Calculated properties

TiMgSiO5 in #1
functional: PBEsol+DMFT
max. long-lived d moment (PM state): 0.034 μB
max. d-shell μ_inst: 1.157 μB

MnB2TiO6 in #148, aluminum incorporated on the boron sublattice, with 25% aluminum
functional: PBEsol+DMFT
max. long-lived d moment (PM state): 4.868 μB
max. d-shell μ_inst: 4.882 μB

2H-CuAlO2 in P63/mmc, Ru substituting for Al, 5.56% Ru
functional: PBEsol+DMFT
max. long-lived d moment (PM state): 0.911 μB
max. d-shell μ_inst: 1.342 μB

MoPt2 in Cmcm, W substituting for Mo, 1 in 12
functional: PBEsol+DMFT
max. long-lived d moment (PM state): 0.123 μB
max. d-shell μ_inst: 1.786 μB

VHf2NaF11 in #12
functional: PBEsol+DMFT
max. long-lived d moment (PM state): 2.967 μB
max. d-shell μ_inst: 2.995 μB

Mn4NbZr in #216, neutral antisite niobium on the manganese sublattice, 24-atom simulation cell
functional: PBEsol+DMFT
max. long-lived d moment (PM state): 1.091 μB
max. d-shell μ_inst: 2.320 μB

Fe3Mg2P in #166
functional: PBEsol+DMFT
remark: not the ground state
max. long-lived d moment (PM state): 1.176 μB
max. d-shell μ_inst: 1.995 μB

MnCo2Sn in Fm-3m, Ti substituting for Co, 1 in 16
functional: PBEsol+DMFT
max. long-lived d moment (PM state): 3.570 μB
max. d-shell μ_inst: 3.714 μB